Computed values

- bare Co(0001) slab, surface Co atom (bonded to 9 Co, and to Mo of the adsorbate; 0.1 Å below the adsorbate-free surface's top heavy atom) beside reacted MoOCl4 (split into Cl2MoO (on Co) and 2 × Cl (on Co)), at a coverage of 1.19/nm²: RPBE ΔSCF on r²SCAN+rVV10 geometries (remark: its lab check passed, but had no case like this; other products may be lower; about the mean of a spin-split line) EB(Co 2p3/2) − EB(substrate Co 2p3/2) 0.33 eV
- uncovered (111) face of CoSi2 with a terminal silicon–cobalt–silicon trilayer, surface Co atom (bonded to H and 7 Si; 0.6 Å below the adsorbate-free surface's top heavy atom) beside reacted SiH2(NEt2)2 (split into C8H21N2Si (on Co and Si) and H (on Co)), at a coverage of 0.91/nm²: r²SCAN ΔSCF on r²SCAN+rVV10 geometries (remark: its lab check passed, but had no case like this; other products may be lower) EB(Co 2p3/2) − EB(substrate Co 2p3/2) 0.02 eV, Co 2p3/2 XPS shift due to initial-state effects, measured from the substrate's own peak 0.10 eV, relaxation contribution to the Co 2p3/2 chemical shift with respect to the substrate peak -0.08 eV